{"formula": "trigonal Zn2MnMg3O6", "sg": "P3m1", "case": "neutral Mg vacancy defect (Vac_Mg) (site 1 of 3), 36-atom simulation cell", "xc": "DFT-PBEsol", "remark": "not the ground state", "density of states within about 0.4 eV of the Fermi level [states/eV per atom]": 0.116, "spin polarisation near the Fermi level [%]": 82.49, "net spin moment of the cell [μB]": 13, "largest spin moment on one atom [μB]": 3.399}
{"formula": "TiMoN2", "sg": "P63/mmc", "xc": "optB88-vdW", "density of states within about 0.4 eV of the Fermi level [states/eV per atom]": 0.544}
{"formula": "trigonal Pt2S2SeTe", "sg": "P3m1", "xc": "DFT (LDA)", "density of states within about 0.4 eV of the Fermi level [states/eV per atom]": 0.275}
{"formula": "rocksalt ZrN", "case": "neutral N self-interstitial (N_i), 32-atom simulation cell", "xc": "DFT-r2SCAN", "density of states within about 0.4 eV of the Fermi level [states/eV per atom]": 0.316}
{"formula": "orthorhombic Pb2AuPdNa2", "sg": "F222", "xc": "DFT-PBEsol", "density of states within about 0.4 eV of the Fermi level [states/eV per atom]": 0.333, "energy of mixing from NaAuPb and NaPdPb in the Fmmm structure [meV/atom]": -6.887}
{"formula": "trigonal TiOTe", "sg": "P3m1", "xc": "DFT-PBEsol", "remark": "doubtful", "density of states within about 0.4 eV of the Fermi level [states/eV per atom]": 0.567}
{"formula": "TaTi3Si4", "sg": "Pmmm", "case": "neutral Si-on-Ti antisite (site 2 of 3), 32-atom cell", "xc": "DFT-PBE", "density of states within about 0.4 eV of the Fermi level [states/eV per atom]": 0.577}
{"formula": "hexagonal NiFeP", "sg": "P-62m", "case": "P-site As (As_P) (next to 3 Fe and 6 Ni), 16.7% As doping", "xc": "DFT-PBEsol", "density of states within about 0.4 eV of the Fermi level [states/eV per atom]": 0.652, "spin polarisation near the Fermi level [%]": -49.20, "net spin moment of the cell [μB]": 7.285, "largest spin moment on one atom [μB]": 1.313}